Calculated properties

## amorphous InGaZnO4 generated with a cooling rate of 270 K/ps, O atom (of a hydroxyl; neighbours Ga at 1.85 Å (which has 4 O), Ga at 1.99 Å (5 O); H at 0.982 Å; 0.98 Å from the defect) at interstitial H (charge +1; as a hydroxyl; nearest metals Ga at 2.3 Å, Zn at 2.5 Å, Zn at 2.6 Å, Ga at 2.6 Å and Zn at 2.8 Å)
HSE06 on r2SCAN geometries results
remark: such values missed their lab check; a learned potential made the glass; includes a lasting rearrangement of the glass
quadrupole coupling C_Q of ¹⁷O: 6.54 MHz
field-gradient asymmetry η: 0.51